At the r2SCAN meta-GGA level, barium diuranate in I4$_1$/amd, #141 shows a net magnetic moment μ of 0.00 Bohr magnetons per atom.
At the phonons alone in r2SCAN, at 300 K level, Ni$_2$La$_3$Si$_2$N$_3$ in I4/mmm, #139 shows an electronic mean free path ℓ at T = 300 K from r²SCAN, with any spin–orbit coupling correction included of 6.8 nm and a ρ$_{ph}$(300 K) from r2SCAN with any SOC correction of 27.24 μΩ-cm.
At the r2SCAN+rVV10 level, Bi$_2$Pb$_2$Ba in R$\bar{3}$m, #166 shows a net magnetic moment μ of 0.00 Bohr magnetons per atom.
According to r2SCAN meta-GGA, AlPtO$_4$(010) surface in Cmmm, #65 has a γ$_{surf}$ of 0.82 J/m².
At the r2SCAN+rVV10 level, Hg2SiF5 in P21/m shows an enthalpy of formation of -2.46 eV per atom.
At the HSE06 hybrid DFT level, Mo$_3$AlMgLiO$_{12}$ in P$\bar{1}$, #2 shows a computed band gap of 5.27 eV.
According to r2SCAN+rVV10, Bi$_3$YS$_6$(10$\bar{1}$1) surface in R$\bar{3}$, #148 has a γ$_{surf}$ of 0.47 J/m².
According to a fit to the RPA's screening (on r2SCAN's bands), chalcopyrite BeSnAs2 in I-42d has a range-separation parameter of 1.21 Å⁻¹.
According to r2SCAN meta-GGA, SrLaMgRuO6 in Pc has an absorption length at 30.4 nm (TDDFT) of 17.7 nm, an absorption length at 58.4 nm (TDDFT) of 8.1 nm, a reflectance at a wavelength of 30.4 nm from time-dependent density functional theory of 1.71 % and a reflectance at a wavelength of 58.4 nm from time-dependent density functional theory of 7.2 %.
At the r2SCAN meta-GGA level, In$_3$Ca$_7$N$_2$ in Cmmm, #65 shows a net magnetic moment μ of 0.00 Bohr magnetons per atom.
At the a learned potential, harmonic, on a structure that the potential relaxed and DFT didn't level, Au$_3$Mg$_2$Y in P$\bar{3}$m1, #164 shows a lowest zone-center optical phonon frequency (MLIP, imaginary shown as negative) of 40 1/cm, a highest Γ-point phonon frequency without LO-TO splitting (machine-learning potential) of 278 1/cm, a lowest phonon frequency at cell-doubling wavevectors from a machine-learning potential (negative if imaginary) of 11 1/cm, a MLIP minimum phonon frequency ω$_{min}$ (negative if imaginary, otherwise 0) of -11 1/cm and a phonon ω$_{max}$ (MLIP) of 283 1/cm.
At the GGA-PBEsol level, CoMoB$_2$(112) surface in Pnma, #62 (NSP calculation) shows a γ$_{surf}$ of 3.09 J/m².